First-principles data

crystal	space group	system	functional	remark	result
AlInIr2Ti2Mg2	P-4m2	under biaxial strain of +1% in the (001) plane, other dimensions fixed	DFT (r2SCAN)	-	hole effective mass (harmonic mean over directions) 0.669 m0; median optical transition energy 2.621 eV; strain energy 2.930 meV per atom; mean in-plane stress σ_∥ (positive = tensile) 3.126 GPa
Lu5N3O3	Pmm2	-	DFT (r2SCAN)	doubtful	hole effective mass (harmonic mean over directions) 1.474 m0
HfZr2Se6	P-31c	+2% biaxial strain in the (0001) plane, other dimensions held	rev-vdW-DF2	-	hole effective mass (harmonic mean over directions) 0.467 m0; strain energy 7.913 meV per atom; mean in-plane stress σ_∥ (positive = tensile) 2.496 GPa
Ca3VN3	Cmcm	-	DFT (PBEsol)	doubtful	hole effective mass (harmonic mean over directions) 1.064 m0
SrCsP	P4/nmm	-	r2SCAN+D4	-	hole effective mass (harmonic mean over directions) 1.062 m0
wurtzite magnesium telluride	-	-	MS0	-	hole effective mass (harmonic mean over directions) 0.522 m0
AlLuH6	R-3m	under 4 GPa	optPBE-vdW	doubtful	hole effective mass (harmonic mean over directions) 0.460 m0
Ga6AsSb5	Pmm2	-	DFT (r2SCAN)	doubtful: the gap is so narrow that the bands may be inverted	hole effective mass (harmonic mean over directions) 0.052 m0
AlScZn4O7	P63/mmc	-	DFT (PBEsol)	-	hole effective mass (harmonic mean over directions) 1.179 m0
HgZnMg2SSe3	Pm	under 4 GPa	LMBJ	-	hole effective mass (harmonic mean over directions) 0.488 m0
InKAs	C2/m	in the unit cell of RbInAs	DFT (PBEsol)	doubtful: the gap is so narrow that the bands may be inverted	hole effective mass (harmonic mean over directions) 0.644 m0
C6Al2Cl10N2S4	P-1	under 1 GPa	GLLB-SC	doubtful	hole effective mass (harmonic mean over directions) 4.211 m0
Zn8SSe2Te5	Pmm2	-	DFT (PBEsol)	-	hole effective mass (harmonic mean over directions) 0.234 m0
Hg2ZnMg3S4Se2	P1	-	r2SCAN-L	-	hole effective mass (harmonic mean over directions) 0.522 m0
ZrHfCd2N4	P2/m	-	LDA+U	doubtful	hole effective mass (harmonic mean over directions) 0.591 m0
SnHgZn2S4	I-42m	-	HLE17	-	hole effective mass (harmonic mean over directions) 1.680 m0